Q: What does DFT-HSE06 give for an O vacancy with added H near the interface of amorphous Al2O3 on ZnO(11-20) (0.5 Å into the amorphous Al2O3 from interface 1) (remark: one site in one model; one charge is only metastable; the passivant doesn't stay bonded at the defect; its depth differs with its charge; this method missed its lab check)?
A: The +3/+1 CTL relative to the ZnO VBM is 2.53 eV.